DFT results

At the r²SCAN+SOC level, the neutral Si vacancy (4-fold site) in Au4 Ba2 Mg1 Si3 (P-4m2) (supercell size: 40 atoms) shows a density of states within about 0.4 eV of the Fermi level of 0.427 states/eV per atom. At the DFT (PBEsol) level, Hf3Zr2CN4 (R3m) shows a density of states within about 0.4 eV of the Fermi level of 0.282 states/eV per atom. At the HSE03 level, Cd1 Se1 Sn2 Te2 (C2) shows a density of states within about 0.4 eV of the Fermi level of 0.146 states/eV per atom. At the optPBE-vdW level, S substituting for O in Sc3InO (R-3m) (1 in 7) shows a density of states within about 0.4 eV of the Fermi level of 0.740 states/eV per atom. At the DFT (r2SCAN) level, Ca2ScPd4Ge3 (P-4m2) shows a density of states within about 0.4 eV of the Fermi level of 0.543 states/eV per atom. According to DFT (LDA), Pb replacing Ag in L12 Pt3Ag (Pm-3m) (25% Pb-doped) has a density of states within about 0.4 eV of the Fermi level of 0.922 states/eV per atom. According to DFT (r2SCAN), C replacing B in MnB (manganese monoboride) (Cmcm) (8.33% C-doped) has a density of states within about 0.4 eV of the Fermi level of 0.356 states/eV per atom, a spin polarisation near the Fermi level of 2.36 %, a net spin moment of the cell of 23.71 μB and a largest spin moment on one atom of 2.163 μB. At the optB88-vdW level, Zr substituting for Hf (6-fold site) in Hf5IrGa2 (Fmmm) (1 in 20) shows a density of states within about 0.4 eV of the Fermi level of 1.025 states/eV per atom.